4H-CSi (space group No. 186), N–vacancy defect pair (N_C–v_C), hexagonal and quasi-cubic C sites, net spin 0 μB at charge +1 and 1 μB at charge 0, metastable configuration at charge 0 by DFT-HSE06 (remark: such values missed their lab check) → reorganisation energy λ for q = +1, starting at the q = 0 equilibrium geometry 0.71 eV, Huang–Rhys factor for lattice relaxation after the charge-state change 0 → +1, evaluated in charge state +1 20, effective phonon energy ħΩ in charge state +1, along the +1/0 configuration coordinate 33 meV, reorganisation energy λ for q = 0, starting at the q = +1 equilibrium geometry 0.58 eV, Huang–Rhys factor for lattice relaxation after the charge-state change +1 → 0, evaluated in charge state 0 18, effective phonon energy ħΩ in charge state 0, along the +1/0 configuration coordinate 29 meV
alpha-Al2O3, N–vacancy defect pair (N_O–v_O), total spin moment of 1 μB in the +2 charge state and 0 μB in the +1 charge state, with a metastable structure in the +2 charge state by DFT-r2SCAN (remark: such values missed their lab check) → reorganisation energy λ for q = +2, starting at the q = +1 equilibrium geometry 1.31 eV, Huang–Rhys factor for lattice relaxation after the charge-state change +1 → +2, evaluated in charge state +2 19, effective phonon energy ħΩ in charge state +2, along the +2/+1 configuration coordinate 58 meV, reorganisation energy λ for q = +1, starting at the q = +2 equilibrium geometry 1.48 eV, Huang–Rhys factor for lattice relaxation after the charge-state change +2 → +1, evaluated in charge state +1 21, effective phonon energy ħΩ in charge state +1, along the +2/+1 configuration coordinate 64 meV